Within DFT-PBEsol, RhPdP in F-43m is found to have a bulk modulus B of 221 GPa. Within r2SCAN+rVV10, InGaGeAs2 in Imm2 is found to have a shear modulus G of 39 GPa and an elastic modulus of 98 GPa. MgNi2O4 in P2/m (temperature: 300) was studied in Boltzmann equation in r2SCAN+U, where its average phonon linewidth-to-frequency ratio at 300 K from the Boltzmann transport equation with r2SCAN+U equals 0.91 % and its proportion of κ_lat due to intermode phonon tunnelling at 300 K (Boltzmann transport, r²SCAN+U) equals 0.91 %. BaSr4Ca in P-3m1 was studied in DFT-r2SCAN, where its net magnetic moment μ equals 0.0 Bohr magnetons per atom. Within DFT-HSE06, Ba2AuP in I41/amd is found to have a computed lowest direct bandgap of 1.24 eV. Ba7SrCaSi12O15(CN2)6N8 in P1 was studied in PBE0, where its high-frequency dielectric constant ε∞ equals 2.98, its lowest zone-center optical phonon frequency equals 12 cm^-1 and its maximum phonon frequency ω_max at Γ (with NAC) equals 2337 cm^-1. Within DFT-HSE06, Ba2Sc2O5 in Pbam is found to have a computed band-gap energy of 4.2 eV. Within DFT-r2SCAN, LiMgHf in P4/nmm is found to have a bulk modulus B of 39 GPa. Within HSE06+D3, TaW2ReS8 in Amm2 is found to have a volume per atom of 19 A^3/atom. Within DFT-r2SCAN, the (211) surface of GaAlP2 in I-42d is found to have a surface energy of 1.2 J/m^2. Within DFT-r2SCAN, the (10-11) surface of Sc2SeS in P63/mmc is found to have a surface energy of 1.0 J/m^2. Within DFT-r2SCAN, BiMgAlS4 in P4/nnc is found to have a computed band-gap energy of 1.1 eV. the Cs2NaIrF6(210) surface in Fm-3m was studied in DFT-r2SCAN (remark: may be polar), where its surface energy equals 0.5 J/m^2. Y3Bi2Te in Immm was studied in Ziman's formula (on r2SCAN's electron-phonon coupling, with PBEsol's spin-orbit correction), where its d ln ρe-ph/dT at T = 300 K (r2SCAN, SOC-corrected where applicable) equals 0.350 % per K. Mg3HgTe4 in I-42m (carriers: electrons) was studied in full matrix elements in PBEsol, on HSE06's bands, where its electron mobility calculated with full electron–phonon matrix elements equals 400 cm2/V·s. Within G0W0 with spin-orbit coupling, Sr2H2O in P-3m1 is found to have a computed band-gap energy of 4.4 eV. RbBaTiTaO6 in P63/mmc was studied in a symmetry test for piezoelectricity, where its maximum electromechanical coupling coefficient k_t² equals 0.0 %, its highest longitudinal piezoelectric charge constant equals 0.0 pC/N, its magnitude of d33 along [001] equals 0.0 pC/N, its highest longitudinal piezoelectric stress constant equals 0.00 C/m2, its maximum e31,f equals 0.00 C/m2 and its piezoelectric voltage coefficient g33 along the direction of its maximum equals 0.0 mV m/N. Within DFT-HSE06, LiVS2 in P63/mmc (temperature: 300) (remark: without scattering by spins) is found to have a lattice contribution to the thermal conductivity at 300 K, maximum over all directions (Boltzmann transport, HSE06) of 12.24 W m⁻¹ K⁻¹, an isotopically pure mean κL at 300 K (HSE06, BTE) of 9.13 W m⁻¹ K⁻¹, a lattice thermal conductivity κa at 300 K (Boltzmann transport, HSE06 hybrid functional) of 12.24 W m⁻¹ K⁻¹, a κL along b at 300 K (BTE, HSE06) of 12.24 W m⁻¹ K⁻¹ and a lattice part of the thermal conductivity parallel to c at 300 K (Boltzmann transport theory, HSE06 hybrid DFT) of 2.56 W m⁻¹ K⁻¹. the SrCrO4(112) surface in I41/a (ISPIN = 1) was studied in DFT-r2SCAN, where its surface energy equals 0.5 J/m^2. Ni2CuAl in I4/mmm was studied in DFT-r2SCAN, where its ρ(300 K) for 8 nm × 8 nm wire from r2SCAN equals 9.3 micro-ohm cm. Nb4MoBeSi2 in I4/mcm was studied in DFT-r2SCAN, where its volume per atom equals 15 A^3/atom. NaFeAlH6 in P42/mmc was studied in DFT-HSE06, where its computed lowest direct bandgap equals 2.96 eV. Within r2SCAN+rVV10, Ga2SbP in I-42d is found to have a shear modulus G of 45 GPa and an elastic modulus of 112 GPa. GaAlO3 in R-3 (temperature: 300) was studied in Boltzmann equation in PET-MAD, on a structure that the potential relaxed and DFT didn't, where its relative coherence contribution to the lattice thermal conductivity at 300 K (BTE, machine-learned potential) equals 3.13 %, its four-phonon scattering rate normalized to the total rate for heat-carrying phonons at 300 K (BTE with MLP force constants) equals 3.6 %, its phonon MFP at 50% of cumulative κL at 300 K from the Boltzmann transport equation with an MLIP equals 51.7 nm, its BTE-calculated a-axis lattice thermal conductivity κL at T = 300 K using a machine learning potential (MLP) equals 14.37 W m⁻¹ K⁻¹, its BTE-calculated LTC along the b axis at 300 K using a machine-learning force field (MLFF) equals 14.37 W m⁻¹ K⁻¹ and its c-axis lattice thermal conductivity at 300 K from the Boltzmann transport equation with a machine-learned potential equals 16.75 W m⁻¹ K⁻¹.